Simulation summary

At the r2SCAN level, an O atom (bonded to 1 In, 1 Ga and 1 Zn at 1.88 to 2.09 Å) in low-density a-InGaZnO4 (ρ = 4.75 g/cm³) (defect-free, quenched sample 1) (remark: such values missed their lab check; a learned potential made the glass) shows a quadrupole coupling C_Q of ¹⁷O of 4.59 MHz and a field-gradient asymmetry η of 0.31.

According to r2SCAN, Ti at the [1-210](10-11) STGB in hcp Ru (tilt axis [1-210], boundary plane (10-11)) (one solute atom per 0.66 nm²) (remark: only its sign was checked against measurements) has a Rice-Wang change in the work of separation per solute atom (negative if embrittling) (solute at its most stable site on either fracture surface) of -0.17 eV and a change in the work of separation per area (solute at its most stable site on either fracture surface) of -0.04 J/m².

According to r2SCAN, a Zn atom (bonded to 4 O at 1.90 to 2.08 Å) in amorphous In-Ga-Zn oxide (In:Ga:Zn = 2:1:1) (defect-free, quenched sample 7) (remark: such values missed their lab check; a learned potential made the glass) has a quadrupole coupling C_Q of ⁶⁷Zn of -21.2 MHz and a field-gradient asymmetry η of 0.71.

At the LDA level, wurtzite-type GaN with yttrium substituted on 41.7% of the cation sites (stress-free, one quasi-random Ga28Y20N48 cell) (remark: not checked against measurements) shows a longitudinal sound speed along c at open circuit of 6.18 km/s.

At the DD-r2SCAN + one-dimensional multiphonon theory with HSE06 coupling level, Zr on Hf's site next to interstitial H in monoclinic HfO2 (P21/c) (net spin 1 μB at charge 0 and 0 μB at charge -1, in a metastable form at charge -1) (remark: one charge is never the lowest (negative U); a lower electronic state was found; near or past the s-wave limit, so it only shows fast capture; such values missed their lab check badly, and real capture can be far faster) shows a direct multiphonon capture cross-section at 300 K (electron capture at charge 0) of 3.7e-14 cm².

At the ωB97M-V//r2SCAN+rVV10 level, the reaction O-H* + SiMe2(NMe2)2 → O-SiMe2(NMe2)* + HNMe2 (SiMe2(NMe2)2 = bis(dimethylamino)dimethylsilane) on methylated a-SiO2 (SiOCH model) with 2.8 Si-CH3 and 1.4 OH per nm² (1.45 nm² cell) (remark: not checked against measurements; one patch of a glass that a learned potential made; the slab may have a lower form) shows a reaction energy (from the separated reactants to the adsorbed products) of -1.60 eV, a reaction energy (from the separated reactants to the separated products) of -1.14 eV and a desorption energy of the gaseous product of 0.46 eV.

According to HSE06-D3(BJ)//r2SCAN+rVV10, the reaction SiH2Cl2(g) → SiH2Cl* + Cl* (dissociative adsorption; the two halves go to facing atoms of two dimer rows) at whichever two nearby dimer atoms give the lowest path (bare Si and bare Si) on clean dimer-reconstructed Si(001)-2×1, four dimers per supercell (1.18 nm² cell) (remark: not checked against measurements) has an adsorption energy before reaction (negative if bound) of -0.59 eV and a reaction energy (from the separated reactants to the product, at the best site found) of -2.54 eV.

At the r2SCAN+rVV10 level, acetylacetone (enol) adsorbed on β-Si3N4(0001) with 6.0 NH2 and 6.0 NH per nm² (coverage 0.67 per nm², reacted: split into C5H7O2 (unbound) and H (on N), 1 O-H bond opened) (remark: not checked against measurements; other products may be lower) shows a reactive adsorption energy from the gas (negative if exothermic) of -0.57 eV.

At the r2SCAN+rVV10 level, the etch step *MoBr + *Br → MoBr2(g) (the Mo is an adatom, and takes Br from the terrace) on Mo(110) with its terrace covered by 3.6 Br per nm² (1.12 nm² cell) (remark: the open-shell product is less sure) shows a zero-point correction to the reaction energy (to the separated products) of -0.04 eV.

At the r2SCAN level, Cl on O's site in a stack of monoclinic HfO2(001) between TaN(001) electrodes (2.2 Å from the electrode's outer plane at interface 1, at a site bonded to 2 Hf + 1 Ta, 7.5×10¹³ per cm²) (remark: one site in one model; only its sign was checked against measurements) shows a shift of the electron barrier (positive if the effective work function rises) of -0.27 eV.

According to LAK + Landauer transport, Σ3 (112)[1-10] symmetric tilt grain boundary of CsCl-structured NiAl with substitutional Cu on Al sites (2.49 solute atoms per nm²) (remark: the same calculation in r2SCAN missed its lab check on pure metals' clean boundaries; may not be converged) has a specific resistance added to the clean boundary's of 0.046 fΩ m², a specific resistance of 0.352 fΩ m², a mean electron reflection probability of 26.9 % and a Landauer conductance per area of 0.7638 ×10¹⁵ S/m².

At the r2SCAN level, carborundum (SiC) (F-43m) (in shear on (111) along [-1-12], other stresses relaxed) shows a strain normal to the plane (at 21% shear strain) of 1.6 %, a strain normal to the plane (at 24.5% shear strain) of 2.4 %, a strain normal to the plane (at 28% shear strain) of 3.2 %, a strain normal to the plane (at 30.4% shear strain) of 3.9 %, a strain normal to the plane (at 31.5% shear strain) of 4.2 % and a strain normal to the plane (at 32.4% shear strain) of 4.6 %.

According to HSE06, In on Al's site in alpha-Al2O3 (R-3c) (remark: this charge state isn't settled) has a distance from the In atom to its nearest neighbour, O (charge +1) of 2.00 Å, a displacement of the In atom from the lattice site (charge +1) of 0.16 Å, a distance from the In atom to its nearest neighbour, O (charge 0) of 2.00 Å, a displacement of the In atom from the lattice site (charge 0) of 0.15 Å, a distance from the In atom to its nearest neighbour, O (charge -2) of 2.17 Å and a displacement of the In atom from the lattice site (charge -2) of 0.56 Å.

At the PBEsol level, a single W adatom on a (1×1) Ta bilayer on W(110) (remark: not checked against measurements; the added element's arrangement is assumed) shows a hopping diffusion barrier in the easiest direction of 0.660 eV.

According to B2GP-PLYP-D3(BJ)//ωB97X-D3(BJ), the gas-phase dissociative electron attachment e⁻ + GaMe2I → GaMeI⁻ + CH3 (remark: not checked against measurements) has a thermochemical threshold energy at 0 K of 1.05 eV.

According to transition-state theory on r2SCAN+rVV10, the reaction O-H* + Hf(NMe2)4 → O-Hf(NMe2)3* + HNMe2 (Hf(NMe2)4 = tetrakis(dimethylamido)hafnium) at a full inhibitor layer of 3-hexyne (bound by hexyne + H* → C6H11*; 2.8 per nm²) on Cu2O(100) with 5.6 bridging OH per nm² (a model of copper's native oxide) (1.43 nm² cell, gas at 10 Pa) (remark: not checked against measurements; with estimated vibrations) has a log10 of the net rate per site in s⁻¹, ignoring competing reactions (150 °C) of -19.8, a log10 of the net rate per site in s⁻¹, ignoring competing reactions (250 °C) of -17.0 and a log10 of the net rate per site in s⁻¹, ignoring competing reactions (350 °C) of -15.1.